{"formula": "polar orthorhombic HfO2", "sg": "#29", "case": "Al_Hf–Ti_Hf center, charge 0, spin 1/2, about C1 symmetry, nucleus: Hf with 7 O at 2.05 to 2.29 Å, 3.57 Å from the atom with the most spin", "xc": "r2SCAN on HSE06 geometries", "remark": "a lower, rearranged state exists; the electron may be partly the host's own", "net spin on the atom (in its Voronoi cell) [electrons]": 0.000}
{"formula": "clean InAs(001)-β2(2×4)", "case": "reaction PH2C(CH3)3(g) → PHC(CH3)3* + H* (dissociative adsorption) at the two atoms of one dimer (bare As and bare As), the dimer is a top one, 2.96 nm² cell", "xc": "RPBE//r2SCAN+rVV10", "remark": "not checked against measurements; the adsorbed state is at another site", "adsorption energy before reaction (negative if bound) [eV]": -0.20}
{"formula": "non-crystalline In-Ga oxide of metal composition In:Ga = 3:1", "case": "O atom (neighbours In at 2.14 Å (which has 5 O), In at 2.21 Å (5 O), In at 2.27 Å (5 O), In at 2.31 Å (6 O)), sample 6, generated by quenching, no defect introduced", "xc": "r2SCAN meta-GGA", "remark": "not checked against measurements; a learned potential made the glass", "initial-state O 1s binding-energy shift (relative to its element's mean in the defect-free film) [eV]": 0.07}
{"formula": "dissociation of adsorbed CH3OH into adsorbed CH3O and H on CH2CHCHCH2-precovered Ru(0001) (2.0 CH2CHCHCH2 per nm²)", "case": "cell cross-section 1.02 nm^2", "xc": "rev-vdW-DF2", "O-H distance in the transition state (breaking bond) [Å]": 1.41, "magnitude of the transition state's imaginary frequency (rigid slab) [cm-1]": 1114, "net Bader charge on the adsorbate in the transition state [e]": -0.41, "zero-point correction to the forward barrier [eV]": -0.22}